Computed values

| compound | case | method | remark | QCC C_Q for In-115 [MHz] |
|---|---|---|---|---|
| amorphous InGaZnO4 of low density (5.24 g/cm³) | In atom (bonded to 4 O; to 5 O without the defect; 3.44 Å from the defect) at interstitial H (charge -1; as a hydroxyl; nearest metals Zn at 2.7 Å, In at 2.7 Å, Ga at 3.0 Å, Ga at 3.1 Å and In at 3.2 Å) | HSE06 on r²SCAN geometries | such values missed their lab check, which had only other elements; a learned potential made the glass; metals trap two of the electrons, and in HSE06 such forms are almost never as stable as charge +1; includes a lasting rearrangement of the glass | 281 |